Computed values

Within r2SCAN+U, monoclinic Co₃(AsO₄)₂ (P2₁/c, monoclinic) is found to have a Pugh's ductility index (B/G) of 2.35, a longitudinal sound velocity of 5.82 km/s, a sound velocity vT (shear mode) of 3.03 km/s, a vm of 3.39 km/s, a θ_Debye of 442 K and a theoretical minimum κL of 1.3 W m-1 K-1.
trigonal AcPtI (P3̄m1, trigonal) was studied in r2SCAN+rVV10, where its Pugh's ductility index (B/G) equals 2.79, its longitudinal sound velocity equals 2.24 km/s, its sound velocity vT (shear mode) equals 1.10 km/s, its vm equals 1.24 km/s, its θ_Debye equals 113 K and its theoretical minimum κL equals 0.23 W m-1 K-1.
Within r2SCAN meta-GGA, GdCoGa5 (P4/mmm) (remark: metallic, and in good metals electrons carry most of the heat) is found to have a Pugh's ductility index (B/G) of 1.52, a longitudinal sound velocity of 4.76 km/s, a sound velocity vT (shear mode) of 2.82 km/s, a vm of 3.12 km/s, a θ_Debye of 361 K and a theoretical minimum κL of 0.87 W m-1 K-1.
Ru6Al5Ge (Cmmm) was studied in r2SCAN meta-GGA (remark: metallic, and in good metals electrons carry most of the heat), where its Pugh's ductility index (B/G) equals 1.89, its longitudinal sound velocity equals 6.75 km/s, its sound velocity vT (shear mode) equals 3.76 km/s, its vm equals 4.18 km/s, its θ_Debye equals 526 K and its theoretical minimum κL equals 1.4 W m-1 K-1.
orthorhombic LaCoGa₂ (Cmcm, orthorhombic) was studied in r2SCAN meta-GGA (remark: metallic, and in good metals electrons carry most of the heat), where its Pugh's ductility index (B/G) equals 2.82, its longitudinal sound velocity equals 3.97 km/s, its sound velocity vT (shear mode) equals 1.95 km/s, its vm equals 2.19 km/s, its θ_Debye equals 245 K and its theoretical minimum κL equals 0.62 W m-1 K-1.
Within r2SCAN meta-GGA, tetragonal Ti₂NiRu (P4/mmm, tetragonal) (remark: metallic, and in good metals electrons carry most of the heat) is found to have a Pugh's ductility index (B/G) of 2.52, a longitudinal sound velocity of 6.24 km/s, a sound velocity vT (shear mode) of 3.18 km/s, a vm of 3.56 km/s, a θ_Debye of 440 K and a theoretical minimum κL of 1.2 W m-1 K-1.
monoclinic YWN₃ (C2/c, monoclinic) was studied in r2SCAN meta-GGA, where its Pugh's ductility index (B/G) equals 1.52, its longitudinal sound velocity equals 4.44 km/s, its sound velocity vT (shear mode) equals 2.63 km/s, its vm equals 2.91 km/s, its θ_Debye equals 350 K and its theoretical minimum κL equals 0.88 W m-1 K-1.
monoclinic CrSnSe₄ (C2/m, monoclinic) was studied in r2SCAN+rVV10 (remark: metallic, and in good metals electrons carry most of the heat), where its Pugh's ductility index (B/G) equals 2.73, its longitudinal sound velocity equals 3.26 km/s, its sound velocity vT (shear mode) equals 1.62 km/s, its vm equals 1.81 km/s, its θ_Debye equals 189 K and its theoretical minimum κL equals 0.44 W m-1 K-1.
monoclinic ScHfZr₂N₄ (P2/m, monoclinic) was studied in r2SCAN meta-GGA (remark: metallic, and in good metals electrons carry most of the heat), where its Pugh's ductility index (B/G) equals 1.48, its longitudinal sound velocity equals 7.71 km/s, its sound velocity vT (shear mode) equals 4.59 km/s, its vm equals 5.08 km/s, its θ_Debye equals 666 K and its theoretical minimum κL equals 1.8 W m-1 K-1.
CaNiPtGe2 (I-4m2) was studied in r2SCAN meta-GGA (remark: metallic, and in good metals electrons carry most of the heat), where its Pugh's ductility index (B/G) equals 3.40, its longitudinal sound velocity equals 4.13 km/s, its sound velocity vT (shear mode) equals 1.90 km/s, its vm equals 2.14 km/s, its θ_Debye equals 245 K and its theoretical minimum κL equals 0.65 W m-1 K-1.
Within r2SCAN meta-GGA, hexagonal Sc₆IrAs₂ (P6̄2m, hexagonal) (remark: metallic, and in good metals electrons carry most of the heat) is found to have a Pugh's ductility index (B/G) of 2.07, a longitudinal sound velocity of 5.22 km/s, a sound velocity vT (shear mode) of 2.83 km/s, a vm of 3.16 km/s, a θ_Debye of 345 K and a theoretical minimum κL of 0.81 W m-1 K-1.
monoclinic AgP₃Se₆ (C2, monoclinic) was studied in r2SCAN+rVV10, where its Pugh's ductility index (B/G) equals 2.15, its longitudinal sound velocity equals 2.93 km/s, its sound velocity vT (shear mode) equals 1.57 km/s, its vm equals 1.75 km/s, its θ_Debye equals 181 K and its theoretical minimum κL equals 0.41 W m-1 K-1.
Within r2SCAN meta-GGA, tetragonal YSc(AsO₄)₂ (I4̄m2, tetragonal) is found to have a Pugh's ductility index (B/G) of 2.22, a longitudinal sound velocity of 7.15 km/s, a sound velocity vT (shear mode) of 3.79 km/s, a vm of 4.24 km/s, a θ_Debye of 546 K and a theoretical minimum κL of 1.5 W m-1 K-1.
Within r2SCAN meta-GGA, tetragonal WNi₆Ag (P4/mmm, tetragonal) (remark: metallic, and in good metals electrons carry most of the heat) is found to have a Pugh's ductility index (B/G) of 2.29, a longitudinal sound velocity of 5.49 km/s, a sound velocity vT (shear mode) of 2.89 km/s, a vm of 3.23 km/s, a θ_Debye of 422 K and a theoretical minimum κL of 1.2 W m-1 K-1.
Within r2SCAN meta-GGA, Mg3Ti2Al18 (Fd-3m) (remark: metallic, and in good metals electrons carry most of the heat) is found to have a Pugh's ductility index (B/G) of 1.56, a longitudinal sound velocity of 7.64 km/s, a sound velocity vT (shear mode) of 4.49 km/s, a vm of 4.98 km/s, a θ_Debye of 575 K and a theoretical minimum κL of 1.4 W m-1 K-1.
rhombohedral Mn₄Co₈Ga₃As (R3̄m, rhombohedral) was studied in r2SCAN meta-GGA (remark: metallic, and in good metals electrons carry most of the heat), where its Pugh's ductility index (B/G) equals 1.93, its longitudinal sound velocity equals 6.16 km/s, its sound velocity vT (shear mode) equals 3.41 km/s, its vm equals 3.80 km/s, its θ_Debye equals 502 K and its theoretical minimum κL equals 1.4 W m-1 K-1.
monoclinic Cu₂GaSe₂S (Cc, monoclinic) was studied in r2SCAN meta-GGA (remark: metallic, and in good metals electrons carry most of the heat), where its Pugh's ductility index (B/G) equals 2.80, its longitudinal sound velocity equals 4.59 km/s, its sound velocity vT (shear mode) equals 2.26 km/s, its vm equals 2.54 km/s, its θ_Debye equals 277 K and its theoretical minimum κL equals 0.68 W m-1 K-1.
MgZrNiCu (F-43m) was studied in r2SCAN meta-GGA (remark: metallic, and in good metals electrons carry most of the heat), where its Pugh's ductility index (B/G) equals 2.53, its longitudinal sound velocity equals 5.33 km/s, its sound velocity vT (shear mode) equals 2.71 km/s, its vm equals 3.04 km/s, its θ_Debye equals 363 K and its theoretical minimum κL equals 0.96 W m-1 K-1.
Within r2SCAN meta-GGA, monoclinic Ag₂Hg₂Te₃O₁₂ (P2₁/c, monoclinic) is found to have a Pugh's ductility index (B/G) of 2.53, a longitudinal sound velocity of 3.88 km/s, a sound velocity vT (shear mode) of 1.97 km/s, a vm of 2.21 km/s, a θ_Debye of 274 K and a theoretical minimum κL of 0.75 W m-1 K-1.
Within r2SCAN meta-GGA, tetragonal YRuSn (P4/nmm, tetragonal) (remark: metallic, and in good metals electrons carry most of the heat) is found to have a Pugh's ductility index (B/G) of 2.15, a longitudinal sound velocity of 4.39 km/s, a sound velocity vT (shear mode) of 2.35 km/s, a vm of 2.62 km/s, a θ_Debye of 276 K and a theoretical minimum κL of 0.63 W m-1 K-1.
orthorhombic Ag₂MgGeS₄ (Pmn2₁, orthorhombic) was studied in r2SCAN meta-GGA, where its Pugh's ductility index (B/G) equals 3.53, its longitudinal sound velocity equals 4.42 km/s, its sound velocity vT (shear mode) equals 2.01 km/s, its vm equals 2.26 km/s, its θ_Debye equals 239 K and its theoretical minimum κL equals 0.59 W m-1 K-1.
Within r2SCAN meta-GGA, Y(ClO4)3 (P63/m) is found to have a Pugh's ductility index (B/G) of 2.50, a longitudinal sound velocity of 4.27 km/s, a sound velocity vT (shear mode) of 2.18 km/s, a vm of 2.44 km/s, a θ_Debye of 305 K and a theoretical minimum κL of 0.85 W m-1 K-1.
triclinic MnPO₄ (P1̄, triclinic) was studied in r2SCAN+U, where its Pugh's ductility index (B/G) equals 1.48, its longitudinal sound velocity equals 5.85 km/s, its sound velocity vT (shear mode) equals 3.49 km/s, its vm equals 3.86 km/s, its θ_Debye equals 498 K and its theoretical minimum κL equals 1.3 W m-1 K-1.
tetragonal NiIr₂Cu (P4mm, tetragonal) was studied in r2SCAN meta-GGA (remark: metallic, and in good metals electrons carry most of the heat), where its Pugh's ductility index (B/G) equals 1.96, its longitudinal sound velocity equals 5.02 km/s, its sound velocity vT (shear mode) equals 2.77 km/s, its vm equals 3.08 km/s, its θ_Debye equals 393 K and its theoretical minimum κL equals 1.1 W m-1 K-1.